4H-silicon carbide, chlorine replacing carbon adjacent to a fluorine interstitial (Cl<sub>C</sub>–F<sub>i</sub>), 4H polytype, charge -1, spin 1/2, on the hexagonal site of C, about C1 symmetry, nucleus: C with 4 Si at 1.88 to 1.90 Å, 4.4 Å from the atom with the most spin
functional: DD-PBE0 on HSE06 geometries
¹³C Fermi contact term a: 18.9 MHz
dipolar part of the ¹³C hyperfine interaction, (A∥ − A<sub>iso</sub>)/2: 1.68 MHz
Voronoi spin population of the atom: 0.016 electrons

(-111) facet of monoclinic HfO<sub>2</sub> hydroxylated to 2.3 terminal and 2.3 bridging OH sites per nm², band of the bend of OH bonded to two Hf (the higher in wavenumber of 2 such; one mode per cell) at the reacting site before the step O-H* + AlMe3 → O-AlMe2* + CH4, 1.3 nm² cell
functional: r2SCAN+rVV10
remark: not checked against measurements
out-of-plane IR intensity per cell: 0.4 km/mol